Calculated properties

rev-vdW-DF2 run on α-cristobalite SiO2(101) with 4.9 single silanols per nm², band of the Si-O stretch of OH bonded to Si (one mode per cell) at the reacting site after the step La-O-H* + Hf(NMe2)4 → La-O-Hf(NMe2)3* + HNMe2 (earlier: LaCp3 binds at O-H and loses Cp as CpH, then H2O replaces the grafted group's Cp with OH, releasing CpH (twice)), 1.6 nm² cell (remark: such values missed their lab check in r2SCAN+rVV10; other bonds also changed, which the equation doesn't show; the product may have lower forms) finished: ν̃_harm = 866 cm⁻¹